Computed values

| Formula | Theory | Remark | Result |
|---|---|---|---|
| the gas-phase ligand exchange MoOCl4 + SiH2I2 → MoOCl3I + SiH2ClI | PBE0-D3(BJ)//ωB97X-D3(BJ) | not checked against measurements | ΔH‡(298 K) relative to separated reactants on the singlet surface 60.9 kJ mol⁻¹ |
| gas-phase abstraction TiCpCl3 + CH3 → TiCpCl2 + CH3Cl | PW6B95-D3(BJ)//ωB97X-D3(BJ) | the same calculation in ωB97M-V missed its lab check on activation energies | activation enthalpy at 298 K relative to the separated reactants on the doublet surface 27.7 kJ mol⁻¹ |